Simulation summary

Task: estimate the HISS result for C_O with an additional H near the a-SiO₂/a-InGaZnO₄ interface, model 2 (1.7 Å into the a-SiO₂ from interface 1) (remark: one site in one model; includes a wider rearrangement of the stack; an unsure charge correction; the passivant doesn't stay bonded at the defect; a nearby site is lower; a lower state of another sort isn't counted; not checked against measurements).
Answer: reaction energy of passivation with H₂ as the atomic reservoir, E_F at midgap of amorphous InGaZnO₄ (negative if exothermic) -0.78 eV